Computed values

Compound  Symmetry  System  Method  Remark  Axial ¹⁹⁵Pt hyperfine coupling b (A∥ = a + 2b) [MHz]
diamond cubic Si  Fd-3m  Pt on Si's site next to interstitial Na, charge 0, spin 1/2, about C1 symmetry, nucleus: Pt with 4 Si at 2.32 to 2.38 Å and 1 Na at 2.67 Å, part of the defect and with the most spin  r2SCAN on HSE06 geometries  transition-metal guests' couplings missed their lab check; the ground state is unsure; the orbital term is left out, and may be large; in a test radical the isotropic part was over 25% off the all-electron value  229
ZB gallium(III) arsenide  -  Pt-on-Ga substitution (Pt<sub>Ga</sub>), charge -2, spin 1/2, about Cs symmetry, nucleus: Pt with 4 As at 2.41 to 2.42 Å, part of the defect and with the most spin  r2SCAN on HSE06 geometries  transition-metal guests' couplings missed their lab check; the orbital term is left out, and may be large; in a test radical the isotropic part was over 25% off the all-electron value  212